Simulation summary

| Compound | Space group | Case | Theory | WF [eV] | lab value |
|---|---|---|---|---|---|
| Pt2Sb2Sr(112) slab | P4/nmm | - | r²SCAN | 3.97 | - |
| Cd2Hf3Rh4(001) slab | I4/mmm | - | r2SCAN+rVV10 | 3.23 | - |
| NiPtSi(101) slab | Pnma | spin polarisation off | r²SCAN | 5.12 | - |
| Hf2MoPd | Fm-3m | (111) surface | r2SCAN+rVV10 | 3.92 | - |
| strontium digermanide(01-12) slab | P-3m1 | - | PBE | 3.34 | - |
| BaAuSi | Immm | (011) surface | r²SCAN | 2.39 | - |
| AcAlGe(001) slab | Imma | - | r²SCAN | 4.39 | - |
| Cu3Au-type Pt3Sn(111) slab | - | - | r²SCAN | 5.20 | - |
| CoAuSn2 | P-3m1 | (10-10) surface, no spin | r2SCAN+rVV10 | 4.49 | - |
| NbRh3(111) slab | Pm-3m | - | PBE | 4.91 | - |
| AuBaSb(0001) slab | P6_3/mmc | - | r2SCAN+rVV10 | 1.40 | - |
| WC-type molybdenum mononitride(0001) slab | P-6m2 | - | r2SCAN+rVV10 | 5.87 | MoN (phase not stated): work function 5.33 eV (capacitor top electrode material) |